LAK + defect scattering theory predicts that Ge on a lattice site (Ge_Ru) in Ru (P63/mmc) has a residual resistivity in the dilute limit (averaged over directions) of 7.80 μΩ cm per at.%.
r2SCAN + defect scattering theory gives a S interstitial defect (S_i) in Cu (Fm-3m) a residual resistivity in the dilute limit of 9.93 μΩ cm per at.%.
RPBE + defect scattering theory gives nitrogen displaced off-center from the silicon lattice site in Ru2Si (Pnma) (remark: not checked against measurements) a residual resistivity in the dilute limit (averaged over directions) of 33.3 μΩ cm per at.%.
RPBE + defect scattering theory predicts that a B interstitial defect (B_i) in WSi2 (I4/mmm) (remark: not checked against measurements; only the initial slope, as a whole at.% may add far less; may not be converged with the cell's size) has a residual resistivity in the dilute limit (averaged over directions) of 56.5 μΩ cm per at.%.